DFT results

crystal	case	theory	remark	permeation energy barrier ΔE_perm (top of the easiest pathway through the glass, with the free gas as zero) [eV]	migration barrier from the lowest-energy site to the highest saddle point on the most favorable path through the glass [eV]
SiO₂ (amorphous, low density)	one Cl2 molecule, at one cell's bottleneck, in a ring of 8 Si and 8 O atoms, centred 2.86 Å from the nearest atom of the undisturbed glass, closest contact Cl to O 2.93 Å	PBE0-D3(BJ) on r²SCAN+rVV10 geometries	not checked against measurements; the glass is a bond-switching model	-0.18	0.34